DFT results

Crystal	Symmetry	Case	Functional	Remark	Surface energy [J/m^2]	expt.
CdO	Pm-3n, no. 223	(111) surface plane, film thickness 3.6 Å	DFT (PBEsol)	-	0.52	CdO (Fm-3m): mean surface energy = 0.5 J/m² (rough surface enthalpy from heat of dissolution of powder, heat of solution calorimetry)
AgSn4Se5	I4/m, no. 87	(110) surface plane, film thickness 13.0 Å	r²SCAN-L	doubtful: it includes the strain energy of another functional's geometry	0.24	-
SrCaNiZn	R3m	(11-20) surface, 8.3 Å film	r2SCAN meta-GGA	-	0.72	-
Mo2Ni	I4/mcm, no. 140	(101) surface plane, film thickness 7.4 Å	r2SCAN meta-GGA	-	2.84	-
Sc2Ni3Si	P63/mmc, no. 194	(10-10) surface plane, film thickness 4.3 Å	HSE06 hybrid DFT	doubtful: it includes the strain energy of another functional's geometry	1.78	-
V3Al	Fm-3m, no. 225	(110) surface plane, film thickness 4.2 Å	PET-OMAD-S (machine-learned potential)	-	2.09	-
V3W2Al	P4/mmm, no. 123	(101) surface plane, film thickness 11.7 Å	PET-OMat-S (machine-learned potential)	-	2.83	-
BaLa2Co	R-3m, no. 166	(11-20) surface plane, film thickness 8.1 Å	vdW-DF2	doubtful: it includes the strain energy of another functional's geometry	0.63	-
NbAu2	P6/mmm, no. 191	(11-20) surface plane, film thickness 9.2 Å	HISS	doubtful: it includes the strain energy of another functional's geometry	2.11	-
Tl2ReCl2Br4	C2/m, no. 12	(110) surface plane, film thickness 11.5 Å	HSE06 hybrid DFT	not the ground state	0.03	-
Ca2PdAu	Fm-3m, no. 225	(110) surface plane, film thickness 12.5 Å	DFT-LDA	doubtful: it includes the strain energy of another functional's geometry	0.85	-
RhCoNiAl3	P4mm	(110) surface, 4.1 Å film	r2SCAN meta-GGA	doubtful: it includes the strain energy of another functional's geometry	2.08	-
CuAl2Se4	I-42m, no. 121	(101) surface plane, film thickness 14.3 Å	PET-OMat-S (machine-learned potential)	-	0.53	-
TlAt	Fm-3m, no. 225	(001) surface plane, film thickness 10.5 Å	PBEsol+SOC	-	0.10	-
Mn2FeGa	Fm-3m	(110) surface, 4.1 Å film	HSE06 hybrid DFT	doubtful: it includes the strain energy of another functional's geometry	1.33	-
Pt2Pd3Cu	P4/mmm, no. 123	(101) surface plane, film thickness 10.7 Å	DFT (PBEsol)	-	2.02	-
CoPt3Cu3	R3m	(11-20) surface, 5.3 Å film	DFT-LDA	doubtful: it includes the strain energy of another functional's geometry	2.57	-
BaAgBi	P4/nmm, no. 129	(100) surface plane, film thickness 5.0 Å	r²SCAN+D3(BJ)-ATM	-	0.67	-
RhPt2Ni2Al5	P4/mmm, no. 123	(110) surface plane, film thickness 4.2 Å	r²SCAN+rVV10	-	1.87	-
Mg4Ag5Sn	P4/mmm, no. 123	(110) surface plane, film thickness 9.6 Å	r²SCAN+D3(BJ)-ATM	-	0.89	-
Al2Ge2O7	C2/c	(001) surface, 13.7 Å film	r2SCAN meta-GGA	-	1.46	-
Rh3Si	I4/mcm, no. 140	(101) surface plane, film thickness 4.3 Å	HSE06 hybrid DFT	doubtful: it includes the strain energy of another functional's geometry	2.14	-
FeCo4Ni4	I4/mmm, no. 139	(001) surface plane, film thickness 3.5 Å	DFT (PBEsol)	-	2.79	-
Pd6Ag2B	Fm-3m, no. 225	(111) surface plane, film thickness 13.9 Å	r²SCAN+SOC	doubtful: it includes the strain energy of another functional's geometry	1.30	-
Nb2Fe	I4/mmm, no. 139	(100) surface plane, film thickness 6.2 Å	N12	doubtful: it includes the strain energy of another functional's geometry	2.83	-
CmAs	Fm-3m, no. 225	(001) surface plane, film thickness 5.8 Å	optB86b-vdW+SOC	doubtful: it includes the strain energy of another functional's geometry	0.91	-
Co2N	Pnnm, no. 58	(100) surface plane, film thickness 8.4 Å	WC	doubtful: it includes the strain energy of another functional's geometry	3.15	-
IrPt3	P4/nmm, no. 129	(100) surface plane, film thickness 8.2 Å	r2SCAN meta-GGA	doubtful: it includes the strain energy of another functional's geometry	2.32	-
CoPtNi3	I4mm, no. 107	(110) surface plane, film thickness 7.3 Å	HISS	doubtful: it includes the strain energy of another functional's geometry	0.75	-
RhCo	I41/amd, no. 141	(110) surface plane, film thickness 7.7 Å	r2SCAN meta-GGA	-	2.34	-
LaIr2Ge2	P4/nmm, no. 129	(100) surface plane, film thickness 6.4 Å	HSE06 hybrid DFT	doubtful: it includes the strain energy of another functional's geometry	1.46	-
β-W	-	(110) surface plane, film thickness 11.6 Å	MACE-MPA-0 (machine-learned potential)	-	3.42	W (Im-3m): mean surface energy = 2.9 J/m² (crystal-vapor)